At the ωB97M-V//r²SCAN+rVV10 level, the reaction O-H* + Ru(tmm)(CO)3 → O-Ru(CO)3(tmm·H)* (Ru(tmm)(CO)3 = tricarbonyl(trimethylenemethane)ruthenium) at a full inhibitor layer of ethanol (bound by EtOH + OH* → C2H5O* + H2O; 5.9 per nm²), less one molecule per cell, on amorphous HfO2 with 6.7 OH per 100 Å² of surface (supercell area of 1.19 nm²) (remark: not checked against measurements; from a constrained structure, not a true saddle; one patch of a glass that a learned potential made) shows a transition-state energy relative to the separated reactants of 1.80 eV, an energy barrier with respect to the adsorbed state of 2.55 eV and an inhibitor-induced shift in transition-state energy (inhibited minus uninhibited surface, each at its best site) of 1.24 eV.
At the ωB97M-V/SMD//B3LYP-D4 level, SiF3–CH3 + HF (aqueous Si–C cleavage, low-k organosilicate cluster model) (no further explicit waters, etchant at 1 mol/L, direct path with no adduct) (remark: this method missed its lab check) shows a gas-phase electronic term ΔE‡_gas of the Gibbs energy of activation at 25 °C of 164.8 kJ/mol, a continuum solvation term of the activation Gibbs energy ΔG‡ at 25 °C of -25.3 kJ/mol, a ZPE correction to the activation free energy at 25 °C of -3.3 kJ/mol, a thermal enthalpy term ΔH‡_therm of the Gibbs energy of activation at 25 °C of -3.7 kJ/mol and a −TΔS‡ at 25 °C of 35.9 kJ/mol.